DFT results

Calculations on Cu2TiO4 [P2/m] with PET-OMat, harmonic, on a structure that the potential relaxed and DFT didn't yield a frequency of the softest zone-centre optic mode with a machine-learning interatomic potential (negative when imaginary) of -107 1/cm, a maximum phonon frequency at Γ from a machine-learned interatomic potential (no NAC) of 812 1/cm, a phonon ω_min over cell-doubling q (ML potential, < 0 if imaginary) of -113 1/cm, a wavenumber of the largest imaginary mode from a machine-learned force field (written as negative, 0 if absent) of -113 1/cm and a highest phonon frequency from a machine-learned interatomic potential of 870 1/cm.
Calculations on Ti₂O₃ (titanium(III) oxide) [Immm, No. 71] with r2SCAN+U yield a maximum magnetic moment on an individual atom of 0.64 Bohr magnetons and a Js of 0.00 T.